Q: What does SevenNet-0+D3(BJ) (machine-learned potential) give for Cd3MgS2Se2 in Pm?
A: The bulk modulus B is 51 GPa.

Q: What does HSE give for RuNiSrSiGe in C2221?
A: The bulk modulus B is 84 GPa.

Q: What does PET-OMAD-S (machine-learned potential) give for Ti2Hf3WC3 in P3m1?
A: The bulk modulus B is 151 GPa.

Q: What does PET-OMat-S (machine-learned potential) give for yttrium scandium indium nitride (YSc2InN4) in Pmmm?
A: The bulk modulus B is 170 GPa.

Task: estimate the GGA-PBEsol result for the Mg-Pt compound Mg5Pt3 in Cmmm.
Answer: bulk modulus B 100 GPa

Q: What does SevenNet-l3i5 (machine-learned potential) give for TlAgGeBr6 in P312?
A: The bulk modulus B is 13 GPa.

Q: What does rigid-ion Morse (force field) give for Ca4SiGeO8 in F222?
A: The bulk modulus B is 96 GPa.

Task: estimate the PET-MAD-S 1.6 (machine-learned potential) result for the Ti-Mo-Ir-Ag compound TiMo5IrAg in Pmm2.
Answer: bulk modulus B 191 GPa

Task: estimate the GGA-PBEsol result for chromium molybdenum silicide (Cr5MoSi2) in P-4m2.
Answer: bulk modulus B 264 GPa

Task: estimate the PET-OMat-S (machine-learned potential) result for the Fe-Pt compound Fe5Pt in Cmmm.
Answer: bulk modulus B 156 GPa

Q: What does PET-OMat-S (machine-learned potential) give for yttrium copper nickel germanide (YCuNiGe2) in I-4m2?
A: The bulk modulus B is 110 GPa.

Q: What does GGA-PBEsol give for Cd5MgS4Te2 in Cm?
A: The bulk modulus B is 52 GPa.

Q: What does GGA-PBEsol give for Hg3ZnS3Se in P3m1?
A: The bulk modulus B is 59 GPa.

Task: estimate the PET-MAD-S 1.6 (machine-learned potential) result for AlGa3BN5 in R3m.
Answer: bulk modulus B 210 GPa

Q: What does SevenNet-l3i5+D3(BJ) (machine-learned potential) give for rubidium calcium magnesium fluoride (Rb2CaMgF6) in Fm-3m?
A: The bulk modulus B is 59 GPa.

Task: estimate the PET-OMat-S (machine-learned potential) result for rubidium sodium indium silicide (RbNaIn2Si2) in P4mm.
Answer: bulk modulus B 22 GPa